LiCu3MnSe4 (space group P-43m), neutral Li vacancy, 36-atom cell, from the pure elements
functional: PBEsol
formation energy E_f: 1.5 eV

monoclinic intermetallic Pt2Pd8Bi (space group C2/m), (100) face, 20.7 Å thin film
functional: LDA
WF: 5.4 eV

GaAl4P2As3 (space group R3m), neutral As vacancy (site 3 of 3), 70-atom cell
functional: DD-RSH-CAM
remark: doubtful
total spin magnetic moment of the cell: 1 Bohr magnetons

monoclinic Co3C2Se2O10 (space group C2/m), Ni atom occupying a Co lattice site (site 1 of 2), 1 out of 6
functional: PBEsol0
calculated widest DOS gap near the Fermi level E_F: 4.155 eV
calculated energy gap between occupied and unoccupied states: 4.155 eV
total spin magnetic moment of the cell: 17 Bohr magnetons
maximum spin magnetic moment on a single atom: 2.699 Bohr magnetons

tetragonal Ni2SrSi2N (space group I4/mmm)
functional: PET-OMat-S (machine-learned potential)
c44: 61.15 GPa
Hill-averaged Poisson ratio: 0.305
aggregate compressional wave velocity V_P: 6.163 km s⁻¹
shear sound speed (polycrystalline): 3.263 km s⁻¹
Debye temperature (elastic): 443.3 K

CuAgZn4Al2Se8 (space group Cm)
functional: r2SCAN
calculated bandgap energy: 0.6 eV

intermetallic Hf3Zn2In, (101)-oriented slab, film thickness ca. 12 Å, Miller indices {301} in the underlying tetragonal lattice, Al substitution at the outermost Zn positions
functional: HSE06
calculated bandgap energy: 0.0 eV

orthorhombic magnesium scandium indium sulfide (MgScInS4) (space group Imma), Sb atom occupying a S lattice site (next to 1 In, 2 Mg and 1 Sc), 1 out of 16
functional: LDA
remark: doubtful: it includes the strain energy of another functional's geometry
energy of substitution: 3.4 eV

cubic cesium lithium bismuth chloride (Cs2LiBiCl6) (space group Fm-3m), Pb atom occupying a Bi lattice site, 1 out of 4
functional: vdW-DF3-opt2
remark: doubtful: it includes the strain energy of another functional's geometry
energy of substitution: 0.9 eV

Al2AsSb (space group Cm), P substituting for Sb (site 2 of 3), 1 in 8
functional: r2SCAN
unit cell dimension a: 7.766 Å
unit-cell parameter b: 24.93 Å
lattice constant c: 3.841 Å
doped-site bond distance d_avg, averaged over the 6 nearest neighbours: 2.557 Å
relative change in volume per atom: -2.421 %

monoclinic Sn5Ge2Si5 (space group Pm), Al atom occupying a Si lattice site (site 4 of 5), doped with 10% aluminum
functional: PBEsol
density of electronic states g(E) within roughly 0.4 eV on either side of the Fermi level: 0.170 states/eV per atom

hexagonal Ga2S3, I atom occupying a S lattice site (site 3 of 3), 1 out of 18
functional: LDA
remark: doubtful: it includes the strain energy of another functional's geometry
energy of substitution: 1.5 eV

rhombohedral Al4InAsSb4 (space group R3m)
functional: HSE06
calculated widest DOS gap near the Fermi level E_F: 0.570 eV
calculated energy gap between occupied and unoccupied states: 0.570 eV

monoclinic Hg8S6TeSe (space group Pm)
functional: r2SCAN
cell volume per atom: 28 Å³/atom

scheelite-type SrMoO4 (space group I41/a), Zn substituting for Mo, 1 in 8
functional: vdW-DF-C09
total spin magnetic moment of the cell: 4 Bohr magnetons
maximum spin magnetic moment on a single atom: 0.809 Bohr magnetons

hashemite (CrBaO4), (100) face, 4.5 Å thin film
functional: r2SCAN+rVV10+SOC
CBM depth below vacuum: 3.6 eV